First-principles data

At the PBE0 level, LuAG (Lu3Al5O12) shows a net magnetic moment of 0.0 μB/atom.
According to r²SCAN, Cu2Pt4SiB2S10 [P222_1, no. 17] has a bulk modulus of 109 GPa.
At the r2SCAN+rVV10 level, the (101) facet of VSbO4 [I4_1/amd, no. 141] shows an ionization energy of 6.0 eV.
According to GGA-PBEsol, the (0001) facet of W2Mo2C3 [P6_3/mmc, no. 194] has a work function of 4.6 eV.
At the r2SCAN+rVV10 level, the (0001) facet of SiCH3 [P-3, no. 147] shows a surface energy of 0.1 J/m2.
At the r2SCAN+rVV10 level, Na2SrCaHg2Bi2 [I-42d] shows a volume of 29 Å³/atom.
According to r²SCAN, CdHf3N4 [Pm-3m] has a formation energy of -1.3 eV/atom.
At the r²SCAN level, ZnBeO2 [P41212] shows a shear modulus of 73 GPa and a Young's modulus of 192 GPa.
According to r2SCAN+U, CsCuO [Pnma] has a formation energy of -1.1 eV/atom.
According to r2SCAN, of the electrons alone, at long wavelengths, ordered Hf0.75Zr0.25O2 [P1, no. 1] has a birefringence of 0.087 and a refractive index of 2.150.
According to r²SCAN, Zr6Os2Ir [I4/mmm, no. 139] has a density of 10.76 g/cm³, an energy above competing phases of 67 meV/atom, a cohesive energy of 6.83 eV/atom and a states at Fermi level of 0.83 per eV per atom.
At the r2SCAN+rVV10 level, orthorhombic BiSbSe3 [Pnma] shows a calculated least direct gap of 1.14 eV.
According to r2SCAN, from the Fermi surface, Ag3Zn5Al3 [R3m, no. 160] has a mean plasma frequency of 6.55 eV.
At the AMSET without the carriers' screening of phonons (r2SCAN's bands fitted to HSE06's, with spin-orbit coupling) level, ZnSb2 [P4_12_12, no. 92] (temperature: 600, bands: hse06, carriers: electrons, doping: 19) shows a rate at which polar phonons scatter electrons in the pure crystal at 600 K of 13.8 per ps and a Seebeck coefficient with 10¹⁹ electrons per cm³ at 600 K by AMSET of -482 μV/K.
According to r²SCAN, the (101) surface of Sr2CeO4 [Pnma] has a surface energy of 0.7 J/m2.
At the r²SCAN level, ordered In2Ga1.5Al1.5O6N [P-6m2, no. 187] shows a net magnetic moment of 0.0 μB/atom.
According to r2SCAN+rVV10, Mg4Se3S [R-3m] has a formation energy of -1.5 eV/atom.
In experiments on Si (diamond cubic, Fd-3m), the density is 2329 kg/m³ (298 K). In experiments on Si (diamond type, Fd-3m), the cohesive energy is 4.68 eV per atom (Born-Haber cycle). According to r²SCAN, type-II clathrate Si has a density of 2.01 g/cm³, an energy above competing phases of 83 meV/atom and a cohesive energy of 4.59 eV/atom.
According to Boltzmann equation in the hybrid HSE06, Ag2BeSiS4 [I-42m, no. 121] (temperature: 300) has a mean lattice thermal conductivity at 300 K by the Boltzmann equation in HSE06 of 2.57 W/(m K), a mean width of the phonons, as a share of their frequency, in HSE06 at 300 K of 5.1 % and a share of the lattice thermal conductivity that is tunnelling between modes at 300 K by the Boltzmann equation in HSE06 of 9.70 %.
According to r2SCAN+U, TiV2O6 [P4_2/mnm, no. 136] has a volume of 10 Å³/atom.
At the r²SCAN level, the (01-3) facet of K3Pb5ThF17 [P1, no. 1] shows a surface energy of 0.4 J/m2.
According to Boltzmann equation in r2SCAN, AuScO2 [R-3m, no. 166] (temperature: 300) has a mean lattice thermal conductivity at 300 K by the Boltzmann equation in r2SCAN of 17.55 W/(m K), a lattice thermal conductivity in its worst direction at 300 K by the Boltzmann equation in r2SCAN of 15.41 W/(m K), a ratio of the best direction's lattice thermal conductivity to the worst's at 300 K by the Boltzmann equation in r2SCAN of 1.42, a mean width of the phonons, as a share of their frequency, at 300 K by the Boltzmann equation in r2SCAN of 1.70 % and a share of the lattice thermal conductivity that is tunnelling between modes at 300 K by the Boltzmann equation in r2SCAN of 1.00 %.
At the r²SCAN level, Sr2Te7O16 [P1, no. 1] shows a density of 5.11 g/cm³, an energy above competing phases of 63 meV/atom and a cohesive energy of 4.03 eV/atom.
According to HSE06, wurtzite-derived Mg2PN3 (temperature: 300, grain: 20) has a lattice thermal conductivity in its best direction at 300 K by the Boltzmann equation in HSE06 of 33.24 W/(m K), a mean lattice thermal conductivity with one isotope of each element at 300 K by the Boltzmann equation in HSE06 of 29.44 W/(m K), a share of the heat-carrying phonons' scattering that is by four-phonon collisions at 300 K by the Boltzmann equation in HSE06 of 5.4 %, a free path beyond which half of the heat is carried at 300 K by the Boltzmann equation in HSE06 of 106.2 nm, a lattice thermal conductivity along a at 300 K by the Boltzmann equation in HSE06 of 23.40 W/(m K) and a lattice thermal conductivity along b at 300 K by the Boltzmann equation in HSE06 of 29.44 W/(m K).
At the Boltzmann transport at a constant relaxation time (r2SCAN's bands fitted to HSE06's, with spin-orbit coupling) level, Sr2GeI2 [C2/m, no. 12] (temperature: 600, bands: hse06, doping: 19) shows a Seebeck coefficient with 10¹⁹ holes per cm³ at 600 K from the bands alone of 392 μV/K, a conductivity mass with 10¹⁹ holes per cm³ at 600 K of 1.06 mₑ, a complexity factor with 10¹⁹ holes per cm³ at 600 K of 1.6, a peak power factor with holes at 600 K for 10 fs of 15.1 μW/(cm K²), a peak power factor with holes at 600 K for 10 fs along the best axis of 34.1 μW/(cm K²) and a ratio of the best axis's peak power factor with holes at 600 K to the worst axis's at that doping of 337.5.
At the r²SCAN level, Rb2Mo3O9(TeO3) [P31c, no. 159] shows a calculated least direct gap of 3.00 eV.
According to r²SCAN, KTe2O6 [R-3m, no. 166] (remark: without LO-TO splitting) has a highest zone-center phonon frequency of 771 cm-1.
At the r²SCAN level, ZnVO3 [Cc, no. 9] shows a shear modulus of 82 GPa and a Young's modulus of 210 GPa.
At the r2SCAN+rVV10 level, Pb3GeTe4 [I-43m] shows a net magnetic moment of 0.0 μB/atom.
According to r²SCAN, cubic Ti3Sb has a density of 6.17 g/cm³, an energy above competing phases of -31 meV/atom, a cohesive energy of 4.59 eV/atom and a states at Fermi level of 0.64 per eV per atom.
According to r²SCAN, the (0001) facet of RbB2AsO6 [R-3, no. 148] (remark: may be polar) has a surface energy of 1.2 J/m2.
At the r²SCAN level, Pb4TiGe3O12 [R-3m, no. 166] shows a net magnetic moment of 0.0 μB/atom.